When neutral antisite Ba on the Bi sublattice in intermetallic BaAu3Bi3 (P63/m, no. 176) (supercell size: 28 atoms) is calculated with MS1, the density of states within about 0.4 eV of the Fermi level is 0.380 states/eV per atom.
We ran DFT (LDA) on a Ni atom occupying a Co lattice site (3-fold site) in intermetallic CoAg (P-3m1, no. 164) (6.25% Ni-doped) and found that its density of states within about 0.4 eV of the Fermi level is 1.011 states/eV per atom, its spin polarisation near the Fermi level is -67.03 %, its net spin moment of the cell is 24.6 μB and its largest spin moment on one atom is 1.637 μB.
When a neutral Zr vacancy in intermetallic Zr3IrGa5 (P31m, no. 157) (supercell size: 27 atoms) is calculated with DFT-r2SCAN, the density of states within about 0.4 eV of the Fermi level is 0.307 states/eV per atom.
When a Ga atom occupying a Pt lattice site (10-fold site) in intermetallic Pt8Al21 (I41/a, no. 88) (substituted fraction x = 1/16) is calculated with BLYP, the density of states within about 0.4 eV of the Fermi level is 0.230 states/eV per atom.
When PtAu4Ag (Cmmm) is calculated with DFT-r2SCAN, the density of states within about 0.4 eV of the Fermi level is 0.279 states/eV per atom.
When a neutral O interstitial in intermetallic Sc2MnPd9 (P4/mmm, no. 123) (supercell size: 24 atoms) is calculated with DFT-PBEsol, the density of states within about 0.4 eV of the Fermi level is 0.670 states/eV per atom, the spin polarisation near the Fermi level is 6.59 %, the net spin moment of the cell is 8.258 μB and the largest spin moment on one atom is 3.876 μB.
When O substituting for N (site 1 of 2) in Hf8C3As2N3 (P-3m1) (16.7% O) is calculated with DFT (LDA), the density of states within about 0.4 eV of the Fermi level is 0.245 states/eV per atom.
When a neutral Sn vacancy (14-fold site) in intermetallic Nb4Sn3 (I4/mmm, no. 139) (supercell size: 35 atoms) is calculated with r2SCAN+SOC, the density of states within about 0.4 eV of the Fermi level is 0.595 states/eV per atom.
When a neutral As vacancy in YNi4As2 (P42/mnm) (28-atom cell) is calculated with DFT-r2SCAN, the density of states within about 0.4 eV of the Fermi level is 0.790 states/eV per atom.
We ran DFT-r2SCAN on intermetallic Ba2GaSn6 (Fm-3m, no. 225) and found that its density of states within about 0.4 eV of the Fermi level is 0.464 states/eV per atom.
We ran MS2 on LaB8 (lanthanum boride) (P6/mmm, no. 191) and found that its density of states within about 0.4 eV of the Fermi level is 0.410 states/eV per atom.
When intermetallic HfPt5Al (P4/mmm, no. 123) is calculated with r2SCAN+rVV10, the density of states within about 0.4 eV of the Fermi level is 0.322 states/eV per atom.